First-principles data

Within TM, a S-for-O substitution (S_O) in FeC₆N₆H₈O₂ in C2/m (site fraction 1/4) is found to have a total spin magnetic moment of the cell of 8 μ_B and a max. atomic spin moment ms of 3.608 μ_B.
An As-for-S substitution (As_S) (site 2 of 3) in Mg₆S₅Se in C2/m (site fraction 1/20) was studied in DFT (r2SCAN), where its total spin magnetic moment of the cell equals 1 μ_B and its max. atomic spin moment ms equals 0.416 μ_B.
Pb substituting for Ga (site 2 of 3) in ScIn2Ga3N6 in P3m1 (16.7% Pb) was studied in hybrid DFT (HSE06) (remark: doubtful), where its total spin magnetic moment of the cell equals 0.250 μ_B and its max. atomic spin moment ms equals 0.090 μ_B.
S substituting for I (site 2 of 2) in K2NaYI6 in R3 (1 in 18) was studied in DFT-PBEsol, where its total spin magnetic moment of the cell equals 1 μ_B and its max. atomic spin moment ms equals 0.491 μ_B.